Calculated properties

* the gas-phase dissociation Mo(C4H6) → Mo + 1,3-C4H6, ligand: butadiene: CCSD(T)//ωB97X-D3(BJ) (remark: not checked against measurements; some of this molecule's thresholds have a large triples correction; a ground state's spin is unsure) bond dissociation energy at 0 K 1.16 eV
* bare Mo(110), reaction nPrCOOH → C4H7O* + O* + H* (in which further bonds part too; nPrCOOH = butanoic acid), 1.12 nm² cell: r²SCAN+rVV10 (remark: this method missed its lab check on barriers) barrier height measured from the adsorbed state 0.48 eV, energy of the transition state with respect to the separated reactants -1.58 eV
* TiSi2 (Fddd, orthorhombic), (101) surface plane, C54 structure, axes b < a < c, 17.8 Å slab, relaxed in the 1×1 cell, cut between atomic planes 1.03 Å apart, with Si outermost on both sides: r2SCAN meta-GGA work function φ 4.62 eV [experiment: TiSi2 (Fddd): work function 4 eV]
* the reaction CH2CCHCHCHCHCHCH* → CHCHCHCHCHCHCCH* + H* on Al-terminated θ-CuAl2(001): rev-vdW-DF2 (remark: not checked against measurements) reaction energy E_rxn, non-interacting separate adsorbates 0.42 eV
* Ge, substitutional Se atom, charge state +1, 1 unpaired electron: HSE06 hybrid DFT (remark: from a small supercell, whose images affect the defect strongly) on-site force constant of Se along the softest direction 5.6 eV/Å², on-site force constant of Se along the intermediate principal axis 5.6 eV/Å², Se self-force constant along the stiffest principal axis 6.7 eV/Å²
* solid Si2H6S (SMILES [SiH3]S[SiH3]), molecular crystal, space group Pbcn, 8 formula units per primitive cell: r²SCAN-D4//rev-vdW-DF2 (remark: the same calculation in rev-vdW-DF2 missed its lab check on differences between like compounds) sublimation energy at 0 K without ZPE 48.4 kJ/mol, ΔH_subl at T = 298 K 42.8 kJ/mol, change in D4 dispersion energy on sublimation (static, gas minus crystal) 27.6 kJ/mol
* MgO, N replacing O, charge 0, spin 1/2, about D3d symmetry, nucleus: Mg with 5 O at 2.07 to 2.12 Å and 1 N at 2.14 Å, 2.14 Å from the atom with the most spin, mean of 6 alike: DD-PBE0 on HSE06 geometries ²⁵Mg quadrupolar coupling constant C_Q -2.47 MHz, N↑ − N↓ in the atom's Voronoi cell 0.012 electrons
* reaction SiCl2F2(a) → SiClF2(a) + Cl(a) on IrSi(011), Si termination, b < a < c axis convention: RPBE//rev-vdW-DF2 (remark: the reactant is unbound in this method, so this means little) activation barrier relative to the adsorbed reactant 0.98 eV
* amorphous indium gallium zinc oxide with an atomic ratio of In:Ga:Zn = 1:1:2, O atom (of a hydroxyl; neighbours Zn at 1.93 Å (which has 4 O), Zn at 2.05 Å (5 O), Zn at 2.06 Å (4 O); H at 0.984 Å; 0.98 Å from the defect) at interstitial H (charge +1; as a hydroxyl; nearest metals Zn at 2.3 Å, Zn at 2.6 Å, Zn at 2.6 Å, In at 2.7 Å and In at 2.8 Å): HSE06 ΔSCF on r²SCAN geometries (remark: a learned potential made the glass; without the cell's charged background, about 0.2 eV higher per unit of positive charge) O 1s chemical shift in binding energy, referenced to the average of all O sites in the defect-free film 1.28 eV
* gas-phase reaction Sc(NiPr2)3 → Sc(NiPr2)2 + NiPr2: ωB97M(2)//PBE0-D3(BJ) (remark: not checked against measurements) bond dissociation enthalpy at 298 K 383.5 kJ/mol
* Y2RhSi3 (P63/mmc), r2SCAN structure: HSE06 hybrid DFT ⟨v_F⟩ 5.76 ×10⁵ m/s
* Cu (Fm-3m, cubic), freestanding 1.39-nm-thick (110)-oriented thin film, 11 ML, T = 300 K, I ∥ [001]: PBEsol on rescaled r²SCAN geometries (remark: not checked against measurements) ballistic conductance per unit width G/W 17.6 G₀/nm, ballistic Landauer conductance per cross-sectional area G/A 0.983 ×10¹⁵ S/m², per-area ballistic conductance ratio (G/A)/(G/A)_bulk 0.879, electrical conductivity normalized to the bulk value for the same constant relaxation time 0.791